Computed values

At the PBEsol level, GaMn2NNi in P4/mmm shows a net magnetization of 0.63 μB/atom.
According to rev-vdW-DF2, MoO6W in P2_1/m (P21/m atomic arrangement with 33% mixed pairs) has an E_rel (reference: P21/m ordering, 0% unlike pairs) of -0.357 meV/atom.
At the PBEsol level, WTcO6 in P4/mmm shows an E_f of -1.83 eV/atom.
At the PBE level, SSe7Ta2W2 in P3m1 shows a calculated bandgap energy of 0.00 eV.
According to MACE-MPA-0 (machine-learned potential), Ta6GeSi in Pm-3 (+2% biaxial strain in the (001) plane, other dimensions held) has an E_strain of 18.75 meV/atom and a ⟨σ∥⟩ (tension positive) of 8.282 GPa.
At the WC level, In2Ga2SbBi3 in Pm (-3.6% biaxial strain in the (001) plane, other dimensions held) (remark: doubtful) shows an electronic density of states near the Fermi level (within about 0.2 eV) of 0.295 states/eV per atom.
At the PBE+U level, Cu2Fe2Nb2O9 in P-3c1 shows a lattice parameter a of 5.232 Å and a unit-cell parameter c of 14.42 Å.
According to PBE, Ba2O6TaTi in P4/mmm has an E_f of -3.06 eV/atom.